Crystal, Space group, System, Functional, Remark, Result
Ba2Ca(BO3)2, No. 12, Ba on the Ca site, r2SCAN with HSE06 band edges, -, (0/−) defect level below the bottom of the conduction band 0.40 eV
MgAl2SiN4, I-42m, Ti on Al's site, DD-RSH-CAM, further charges may be stable, donor ionization energy (+/0) 1.70 eV
monoclinic ZnWO4, -, interstitial Zn, r2SCAN with HSE06 band edges, -, (2+/+) defect level below the bottom of the conduction band 0.68 eV
barium magnesium niobium oxide Ba3MgNb2O9, No. 164, Co on the Mg site, r2SCAN with HSE06 band edges, further charges may be stable, (0/−) defect level below the bottom of the conduction band 0.65 eV
"In–Ga–Zn–O glass (14.3 at.% In, 14.3 at.% Ga, 14.3 at.% Zn and 57.1 at.% O)", -, "Ta on the In site, mean over sites", HSE06 hybrid DFT, this method failed its lab check; a learned potential made the glass; only 1 of 6 sites gave a value, donor ionization energy (+/0) -0.02 eV
zinc zirconium niobium oxide ZnZrNb2O8, No. 3, Al on the Zn site, r2SCAN with HSE06 band edges, further charges may be stable, donor ionization energy (+/0) 0.63 eV
vanadium oxide V2O5, No. 9, interstitial O, r2SCAN with HSE06 band edges, further charges may be stable, (2+/0) defect level below the bottom of the conduction band 1.09 eV
Ag3NSeO3, No. 161, O on the N site, r2SCAN with HSE06 band edges, "further charges may be stable; Its formation energy is below zero at every Fermi level, so either the crystal takes up this defect in bulk, or a competing phase that would limit it isn't listed", (+/−) defect level below the bottom of the conduction band 0.49 eV